formula	space group	method	result
NaAu(SO4)2	#14	r2SCAN	one-dimensional r.m.s. amplitude of vibration of sodium atoms at 298 K 0.212 angstrom; one-dimensional r.m.s. amplitude of vibration of gold atoms at 298 K 0.118 angstrom; one-dimensional r.m.s. amplitude of vibration of sulfur atoms at 298 K 0.123 angstrom; one-dimensional r.m.s. amplitude of vibration of oxygen atoms at 298 K 0.149 angstrom
Cs2PaCl6	Fm-3m	r2SCAN+rVV10	one-dimensional r.m.s. amplitude of vibration of cesium atoms at 298 K 0.178 angstrom; one-dimensional r.m.s. amplitude of vibration of protactinium atoms at 298 K 0.141 angstrom; one-dimensional r.m.s. amplitude of vibration of chlorine atoms at 298 K 0.186 angstrom
GdCuO3	#62	r2SCAN	one-dimensional r.m.s. amplitude of vibration of gadolinium atoms at 298 K 0.068 angstrom; one-dimensional r.m.s. amplitude of vibration of copper atoms at 298 K 0.070 angstrom; one-dimensional r.m.s. amplitude of vibration of oxygen atoms at 298 K 0.079 angstrom
quadruple perovskite GdCu3Fe4O12	-	r2SCAN+U	one-dimensional r.m.s. amplitude of vibration of gadolinium atoms at 298 K 0.076 angstrom; one-dimensional r.m.s. amplitude of vibration of copper atoms at 298 K 0.060 angstrom; one-dimensional r.m.s. amplitude of vibration of iron atoms at 298 K 0.062 angstrom; one-dimensional r.m.s. amplitude of vibration of oxygen atoms at 298 K 0.073 angstrom
Sr2WN3	#2	r2SCAN	one-dimensional r.m.s. amplitude of vibration of strontium atoms at 298 K 0.090 angstrom; one-dimensional r.m.s. amplitude of vibration of tungsten atoms at 298 K 0.068 angstrom; one-dimensional r.m.s. amplitude of vibration of nitrogen atoms at 298 K 0.101 angstrom
SrCF	#12	r2SCAN	one-dimensional r.m.s. amplitude of vibration of strontium atoms at 298 K 0.095 angstrom; one-dimensional r.m.s. amplitude of vibration of carbon atoms at 298 K 0.118 angstrom; one-dimensional r.m.s. amplitude of vibration of fluorine atoms at 298 K 0.112 angstrom
MAX-phase Ti2GaC	-	r2SCAN	one-dimensional r.m.s. amplitude of vibration of titanium atoms at 298 K 0.055 angstrom; one-dimensional r.m.s. amplitude of vibration of gallium atoms at 298 K 0.092 angstrom; one-dimensional r.m.s. amplitude of vibration of carbon atoms at 298 K 0.062 angstrom
Pb2(C2O4)Cl2	#12	r2SCAN	one-dimensional r.m.s. amplitude of vibration of lead atoms at 298 K 0.128 angstrom; one-dimensional r.m.s. amplitude of vibration of carbon atoms at 298 K 0.105 angstrom; one-dimensional r.m.s. amplitude of vibration of oxygen atoms at 298 K 0.122 angstrom; one-dimensional r.m.s. amplitude of vibration of chlorine atoms at 298 K 0.135 angstrom
potassium phosphate tribasic (K3PO4)	#62	r2SCAN	one-dimensional r.m.s. amplitude of vibration of potassium atoms at 298 K 0.130 angstrom; one-dimensional r.m.s. amplitude of vibration of phosphorus atoms at 298 K 0.093 angstrom; one-dimensional r.m.s. amplitude of vibration of oxygen atoms at 298 K 0.136 angstrom
Ti3Zn3C	#227	r2SCAN	one-dimensional r.m.s. amplitude of vibration of titanium atoms at 298 K 0.067 angstrom; one-dimensional r.m.s. amplitude of vibration of zinc atoms at 298 K 0.076 angstrom; one-dimensional r.m.s. amplitude of vibration of carbon atoms at 298 K 0.068 angstrom
La2OSeF2	R-3m	r2SCAN	one-dimensional r.m.s. amplitude of vibration of lanthanum atoms at 298 K 0.073 angstrom; one-dimensional r.m.s. amplitude of vibration of oxygen atoms at 298 K 0.090 angstrom; one-dimensional r.m.s. amplitude of vibration of selenium atoms at 298 K 0.086 angstrom; one-dimensional r.m.s. amplitude of vibration of fluorine atoms at 298 K 0.104 angstrom
Pt3O4	Pm-3n	r2SCAN	one-dimensional r.m.s. amplitude of vibration of platinum atoms at 298 K 0.057 angstrom; one-dimensional r.m.s. amplitude of vibration of oxygen atoms at 298 K 0.093 angstrom
Aurivillius-phase strontium bismuth tantalate	#36	r2SCAN	one-dimensional r.m.s. amplitude of vibration of strontium atoms at 298 K 0.079 angstrom; one-dimensional r.m.s. amplitude of vibration of bismuth atoms at 298 K 0.091 angstrom; one-dimensional r.m.s. amplitude of vibration of tantalum atoms at 298 K 0.058 angstrom; one-dimensional r.m.s. amplitude of vibration of oxygen atoms at 298 K 0.092 angstrom
SrMn2P2	#139	r2SCAN	one-dimensional r.m.s. amplitude of vibration of strontium atoms at 298 K 0.114 angstrom; one-dimensional r.m.s. amplitude of vibration of manganese atoms at 298 K 0.092 angstrom; one-dimensional r.m.s. amplitude of vibration of phosphorus atoms at 298 K 0.093 angstrom
AgFeO4	#2	r2SCAN+U	one-dimensional r.m.s. amplitude of vibration of silver atoms at 298 K 0.087 angstrom; one-dimensional r.m.s. amplitude of vibration of iron atoms at 298 K 0.081 angstrom; one-dimensional r.m.s. amplitude of vibration of oxygen atoms at 298 K 0.104 angstrom
Ba4HfRu3O12	#166	r2SCAN	one-dimensional r.m.s. amplitude of vibration of barium atoms at 298 K 0.091 angstrom; one-dimensional r.m.s. amplitude of vibration of hafnium atoms at 298 K 0.060 angstrom; one-dimensional r.m.s. amplitude of vibration of ruthenium atoms at 298 K 0.060 angstrom; one-dimensional r.m.s. amplitude of vibration of oxygen atoms at 298 K 0.090 angstrom
BiFeO4	#109	r2SCAN+U	one-dimensional r.m.s. amplitude of vibration of bismuth atoms at 298 K 0.062 angstrom; one-dimensional r.m.s. amplitude of vibration of iron atoms at 298 K 0.072 angstrom; one-dimensional r.m.s. amplitude of vibration of oxygen atoms at 298 K 0.084 angstrom
Sr3P3N7	P2/c	r2SCAN	one-dimensional r.m.s. amplitude of vibration of strontium atoms at 298 K 0.083 angstrom; one-dimensional r.m.s. amplitude of vibration of phosphorus atoms at 298 K 0.060 angstrom; one-dimensional r.m.s. amplitude of vibration of nitrogen atoms at 298 K 0.079 angstrom
KNaNbOF5	#33	r2SCAN	one-dimensional r.m.s. amplitude of vibration of potassium atoms at 298 K 0.142 angstrom; one-dimensional r.m.s. amplitude of vibration of sodium atoms at 298 K 0.127 angstrom; one-dimensional r.m.s. amplitude of vibration of niobium atoms at 298 K 0.108 angstrom; one-dimensional r.m.s. amplitude of vibration of oxygen atoms at 298 K 0.150 angstrom; one-dimensional r.m.s. amplitude of vibration of fluorine atoms at 298 K 0.148 angstrom
SrHf(BO3)2	#148	r2SCAN	one-dimensional r.m.s. amplitude of vibration of strontium atoms at 298 K 0.093 angstrom; one-dimensional r.m.s. amplitude of vibration of hafnium atoms at 298 K 0.068 angstrom; one-dimensional r.m.s. amplitude of vibration of boron atoms at 298 K 0.078 angstrom; one-dimensional r.m.s. amplitude of vibration of oxygen atoms at 298 K 0.095 angstrom
CaMg30VO32	P4/mmm	r2SCAN+U	one-dimensional r.m.s. amplitude of vibration of calcium atoms at 298 K 0.056 angstrom; one-dimensional r.m.s. amplitude of vibration of magnesium atoms at 298 K 0.064 angstrom; one-dimensional r.m.s. amplitude of vibration of vanadium atoms at 298 K 0.053 angstrom; one-dimensional r.m.s. amplitude of vibration of oxygen atoms at 298 K 0.063 angstrom
C15 CaNi2	-	r2SCAN	one-dimensional r.m.s. amplitude of vibration of calcium atoms at 298 K 0.091 angstrom; one-dimensional r.m.s. amplitude of vibration of nickel atoms at 298 K 0.083 angstrom
YHg	#221	r2SCAN	one-dimensional r.m.s. amplitude of vibration of yttrium atoms at 298 K 0.105 angstrom; one-dimensional r.m.s. amplitude of vibration of mercury atoms at 298 K 0.130 angstrom
Rb2CaCd2O4	C2/m	r2SCAN	one-dimensional r.m.s. amplitude of vibration of rubidium atoms at 298 K 0.118 angstrom; one-dimensional r.m.s. amplitude of vibration of calcium atoms at 298 K 0.092 angstrom; one-dimensional r.m.s. amplitude of vibration of cadmium atoms at 298 K 0.098 angstrom; one-dimensional r.m.s. amplitude of vibration of oxygen atoms at 298 K 0.102 angstrom
cesium fluorosilicate (Cs2SiF6)	#225	r2SCAN	one-dimensional r.m.s. amplitude of vibration of cesium atoms at 298 K 0.157 angstrom; one-dimensional r.m.s. amplitude of vibration of silicon atoms at 298 K 0.140 angstrom; one-dimensional r.m.s. amplitude of vibration of fluorine atoms at 298 K 0.169 angstrom
CuScOS	R-3m	r2SCAN	one-dimensional r.m.s. amplitude of vibration of copper atoms at 298 K 0.113 angstrom; one-dimensional r.m.s. amplitude of vibration of scandium atoms at 298 K 0.072 angstrom; one-dimensional r.m.s. amplitude of vibration of oxygen atoms at 298 K 0.076 angstrom; one-dimensional r.m.s. amplitude of vibration of sulfur atoms at 298 K 0.081 angstrom
Nb5N6	#193	r2SCAN	one-dimensional r.m.s. amplitude of vibration of niobium atoms at 298 K 0.053 angstrom; one-dimensional r.m.s. amplitude of vibration of nitrogen atoms at 298 K 0.060 angstrom
ScAu3	#59	r2SCAN	one-dimensional r.m.s. amplitude of vibration of scandium atoms at 298 K 0.085 angstrom; one-dimensional r.m.s. amplitude of vibration of gold atoms at 298 K 0.089 angstrom
Cs2LiInCl6	#166	r2SCAN+rVV10	one-dimensional r.m.s. amplitude of vibration of cesium atoms at 298 K 0.151 angstrom; one-dimensional r.m.s. amplitude of vibration of lithium atoms at 298 K 0.178 angstrom; one-dimensional r.m.s. amplitude of vibration of indium atoms at 298 K 0.112 angstrom; one-dimensional r.m.s. amplitude of vibration of chlorine atoms at 298 K 0.146 angstrom
Ba3NbAs3O	#62	r2SCAN+rVV10	one-dimensional r.m.s. amplitude of vibration of barium atoms at 298 K 0.111 angstrom; one-dimensional r.m.s. amplitude of vibration of niobium atoms at 298 K 0.091 angstrom; one-dimensional r.m.s. amplitude of vibration of arsenic atoms at 298 K 0.115 angstrom; one-dimensional r.m.s. amplitude of vibration of oxygen atoms at 298 K 0.106 angstrom
InGeS3	P-31m	r2SCAN+rVV10	one-dimensional r.m.s. amplitude of vibration of indium atoms at 298 K 0.114 angstrom; one-dimensional r.m.s. amplitude of vibration of germanium atoms at 298 K 0.098 angstrom; one-dimensional r.m.s. amplitude of vibration of sulfur atoms at 298 K 0.106 angstrom
NaFe(SeO4)2	#12	r2SCAN+U	one-dimensional r.m.s. amplitude of vibration of sodium atoms at 298 K 0.153 angstrom; one-dimensional r.m.s. amplitude of vibration of iron atoms at 298 K 0.090 angstrom; one-dimensional r.m.s. amplitude of vibration of selenium atoms at 298 K 0.088 angstrom; one-dimensional r.m.s. amplitude of vibration of oxygen atoms at 298 K 0.121 angstrom